Simulation summary

Task: estimate the DFT-PBE result for a Ge substitutional in gray antimony (Sb) (Ge doping level: 6.25%) (remark: doubtful).
Answer: electronic density of states near the Fermi level (within about 0.4 eV) 0.237 states/eV per atom

Q: What does DFT (r2SCAN) give for V3MoO6 (#146) (remark: doubtful)?
A: The electronic density of states near the Fermi level (within about 0.4 eV) is 0.454 states/eV per atom, the spin polarisation of the electronic states near the Fermi level is 74.13 % and the maximum site-projected spin moment is 1.900 μB.

Q: What does r²SCAN+rVV10 give for substitutional Cd on the Ga site (next to 3 Ge and 1 Se) in Ga2GeSe (#160) (1 out of 32)?
A: The electronic density of states near the Fermi level (within about 0.4 eV) is 0.146 states/eV per atom.

Task: estimate the r²SCAN+rVV10 result for Bi substituting for Se (next to 3 Mo) in TaMoSe4 (P-6m2) (1 in 16) (remark: doubtful).
Answer: electronic density of states near the Fermi level (within about 0.4 eV) 0.492 states/eV per atom